DFT results

| crystal | symmetry | theory | result |
|---|---|---|---|
| TiV₄SSe₉ | P3m1 | rVV10 | total magnetic moment per atom 0.22 μB/atom |
| Zn₂SrRb₂S₄ | C2/m | DFT-PBEsol | ρ 3.708 g/cm^3; mean distance to the closest neighbouring atom 2.603 Å; unit cell dimension a 15.63 Å; b lattice parameter 4.027 Å; c lattice constant 7.893 Å; conventional-cell β 111.1 degrees |